VRe4N3 (#187) by Meep, on r2SCAN => wire-grid extinction ratio (ER) at λ = 365 nm 51.1 dB, wire-grid transmittance T at λ = 365 nm 59 %
(C2H6)(CH4)(HCl)2(PBrF2) (#1) by r2SCAN+rVV10 => average volume per atom 13 Å³ per atom
ThCr2Si2-type SrPd2Sb2 (I4/mmm) by r2SCAN+rVV10 => formation energy per atom -0.8 eV atom⁻¹
ordered Hg0.375Zn0.625Se (#81) by r2SCAN+rVV10 => mass per unit volume 6.57 g/cm³, energy above the lowest-energy combination of other phases 18 meV per atom, crystal binding energy relative to isolated atoms 2.61 eV atom⁻¹